DFT results

r²SCAN gives Y₅Ga₂B₈ [P4/mbm] (remark: metallic, and in good metals electrons carry most of the heat) a B/G of 1.41, a longitudinal speed of sound of 6.73 km/s, a shear sound velocity of 4.06 km/s, a mean sound velocity v_m of 4.49 km/s, a Debye temperature (Θ_D) of 549 K and a κ_min of 1.4 W/(m·K).

r²SCAN gives Y₃Ag₃Zn₈ [Immm] (remark: metallic, and in good metals electrons carry most of the heat) a B/G of 2.40, a longitudinal speed of sound of 4.32 km/s, a shear sound velocity of 2.24 km/s, a mean sound velocity v_m of 2.50 km/s, a Debye temperature (Θ_D) of 283 K and a κ_min of 0.71 W/(m·K).

r²SCAN predicts that FeRhIrPd [P4mm] (remark: metallic, and in good metals electrons carry most of the heat) has a B/G of 2.10, a longitudinal speed of sound of 5.28 km/s, a shear sound velocity of 2.85 km/s, a mean sound velocity v_m of 3.18 km/s, a Debye temperature (Θ_D) of 394 K and a κ_min of 1.1 W/(m·K).

r²SCAN predicts that Hf₂CoCu [P4/mmm] (remark: metallic, and in good metals electrons carry most of the heat) has a B/G of 2.24, a longitudinal speed of sound of 4.31 km/s, a shear sound velocity of 2.28 km/s, a mean sound velocity v_m of 2.55 km/s, a Debye temperature (Θ_D) of 299 K and a κ_min of 0.77 W/(m·K).